First-principles data

crystal	symmetry	method	remark	result
tetragonal NiRhSn4 intermetallic	P4/mmm, #123	r²SCAN	-	formation energy from the elements -0.3 eV atom⁻¹
monoclinic HfAgAu4 intermetallic	C2/m, #12	r²SCAN	metallic, and in good metals electrons carry most of the heat	K/μ 4.85; longitudinal wave velocity 3.28 km s⁻¹; transverse wave speed c_T 1.32 km s⁻¹; average elastic wave velocity v_m 1.49 km s⁻¹; Debye temp. 170 K; κ_ph,min 0.48 W/m·K
cubic RhCu7 intermetallic	Fm-3m, #225	r²SCAN	-	unscreened Drude plasma energy 5.40 eV; plasmonic figure of merit −ε′/ε″ at 633 nm 0.67; solar absorptivity of the opaque material 30 %; visible light transmission (VLT) through a 10 nm film 22 %; average interband contribution to Im(ε) in the 800–2500 nm range 43
Y2Zn5Ga3	Ibam	r²SCAN	-	interband part of Im ε(ω) at a photon energy of 3 eV 17; interband part of Im ε(ω) at a photon energy of 5 eV 8.2
monoclinic Ba3Sr7Ca2 intermetallic	P2/m, #10	r²SCAN	-	net magnetic moment μ 0.0 Bohr magnetons per atom
FrTe2O6	R-3m	HSE	-	computed smallest direct gap 1.50 eV; computed electronic band gap E_g with SOC included 1.47 eV; computed direct gap E_g,dir with spin-orbit coupling included 1.50 eV
monoclinic Au2ZnIn intermetallic	P21/m, #11	r²SCAN	-	density 12.7 g cm⁻³
hexagonal Ti5BSb3	P63/mcm, #193	r²SCAN	-	formation energy from the elements -0.7 eV atom⁻¹